Simulation summary

Compound & Symmetry & Theory & Remark & Result \\
\hline
Co3Pt6NiPd2 & P-1 & EAM (force field) & - & shear modulus (Hill average) 70.59 GPa; Young's modulus (Hill average) 193.8 GPa; highest zone-centre vibration of the computed cell 237.7 cm⁻¹; Poisson's ratio (Hill average) 0.372; longitudinal speed of sound in a polycrystal 4.582 km/s; transverse speed of sound in a polycrystal 2.067 km/s \\
ordered AlAs0.25Sb0.75 & P3m1 & PET-OMat-S (machine-learned potential) & - & shear modulus (Hill average) 29.37 GPa; Young's modulus (Hill average) 74.01 GPa; elastic constant C11 92.80 GPa; elastic constant C12 35.00 GPa; elastic constant C13 24.07 GPa; elastic constant C33 110.5 GPa \\
ordered Ba0.25Sr0.75CuSb & C2/m & SevenNet-l3i5 (machine-learned potential) & - & shear modulus (Hill average) 20.97 GPa; Young's modulus (Hill average) 54.62 GPa; highest zone-centre vibration of the computed cell 150.7 cm⁻¹; energy of mixing from BaCuSb and SrCuSb in the P63/mmc structure 1.220 meV/atom; Poisson's ratio (Hill average) 0.302; longitudinal speed of sound in a polycrystal 3.572 km/s \\
Sr2PdPtP2 & Pc & MACE-MPA-0 (machine-learned potential) & - & shear modulus (Hill average) 34.99 GPa; Young's modulus (Hill average) 91.28 GPa; Poisson's ratio (Hill average) 0.304; longitudinal speed of sound in a polycrystal 4.279 km/s; transverse speed of sound in a polycrystal 2.269 km/s; elastic Debye temperature 269.7 K \\
Ba2ZnO2Cl2 & C2/m & SevenNet-l3i5 (machine-learned potential) & - & shear modulus (Hill average) 13.97 GPa; Young's modulus (Hill average) 36.89 GPa; Poisson's ratio (Hill average) 0.320; longitudinal speed of sound in a polycrystal 3.521 km/s; transverse speed of sound in a polycrystal 1.810 km/s; elastic Debye temperature 207.4 K \\
Ti3AlN4 & Pm-3m & PET-OMAD-S (machine-learned potential) & - & shear modulus (Hill average) 179.6 GPa; Young's modulus (Hill average) 444.8 GPa; highest zone-centre vibration of the computed cell 609.9 cm⁻¹; energy of mixing from AlN and TiN in the Fm-3m structure 98.86 meV/atom; Poisson's ratio (Hill average) 0.238; longitudinal speed of sound in a polycrystal 10.09 km/s \\
Li2LaInTe4 & P2/m & PET-MAD-S 1.6 (machine-learned potential) & - & shear modulus (Hill average) 18.47 GPa; Young's modulus (Hill average) 46.62 GPa; Poisson's ratio (Hill average) 0.262; longitudinal speed of sound in a polycrystal 3.233 km/s; transverse speed of sound in a polycrystal 1.836 km/s; elastic Debye temperature 196.7 K \\
TaNbAs2P2 & Cm & PBEsol & - & shear modulus (Hill average) 108.6 GPa; Young's modulus (Hill average) 264.6 GPa; Poisson's ratio (Hill average) 0.219; longitudinal speed of sound in a polycrystal 6.111 km/s; transverse speed of sound in a polycrystal 3.667 km/s; elastic Debye temperature 473.0 K \\
MgTiF6 & Fm-3m & AM05 & - & shear modulus (Hill average) 40.59 GPa; Young's modulus (Hill average) 104.0 GPa; elastic constant C11 193.0 GPa; elastic constant C12 22.52 GPa; elastic constant C44 23.44 GPa \\
ordered CdS0.25Se0.5Te0.25 & I-4 & PET-OMat-S (machine-learned potential) & - & shear modulus (Hill average) 14.86 GPa; Young's modulus (Hill average) 40.07 GPa; elastic constant C11 55.86 GPa; elastic constant C12 38.40 GPa; elastic constant C13 38.00 GPa; elastic constant C33 54.93 GPa \\
Nb5Pb3 & Cmmm & PET-MAD-S 1.6 (machine-learned potential) & - & shear modulus (Hill average) 30.10 GPa; Young's modulus (Hill average) 83.88 GPa; Poisson's ratio (Hill average) 0.394; longitudinal speed of sound in a polycrystal 3.941 km/s; transverse speed of sound in a polycrystal 1.651 km/s; elastic Debye temperature 203.4 K \\
TiPdPtAu & I-4m2 & EAM (force field) & - & shear modulus (Hill average) 33.48 GPa; Young's modulus (Hill average) 94.32 GPa; elastic constant C11 192.7 GPa; elastic constant C12 148.1 GPa; elastic constant C13 169.5 GPa; elastic constant C33 210.1 GPa \\
Ru2IrSi3 & P4/mmm & PET-OMat-S (machine-learned potential) & - & shear modulus (Hill average) 69.27 GPa; Young's modulus (Hill average) 189.7 GPa; elastic constant C11 310.3 GPa; elastic constant C12 243.3 GPa; elastic constant C13 172.6 GPa; elastic constant C33 380.3 GPa \\
Ag2CdHfS2Te2 & Fmm2 & PET-OMat-S (machine-learned potential) & - & shear modulus (Hill average) 11.07 GPa; Young's modulus (Hill average) 30.58 GPa; Poisson's ratio (Hill average) 0.381; longitudinal speed of sound in a polycrystal 3.137 km/s; transverse speed of sound in a polycrystal 1.376 km/s; elastic Debye temperature 150.0 K \\
CsNaAsH & P3m1 & PET-OMat-S (machine-learned potential) & - & shear modulus (Hill average) 7.07 GPa; Young's modulus (Hill average) 17.78 GPa; elastic constant C11 28.87 GPa; elastic constant C12 11.43 GPa; elastic constant C13 6.01 GPa; elastic constant C33 14.10 GPa \\
Pb3HgSe3Te & R3m & GFN1-xTB (tight binding) & doubtful: the cell is unstable against strain in DFT & shear modulus (Hill average) 39.72 GPa; Young's modulus (Hill average) 103.3 GPa; elastic constant C11 129.6 GPa; elastic constant C12 48.49 GPa; elastic constant C13 75.33 GPa; elastic constant C33 122.8 GPa \\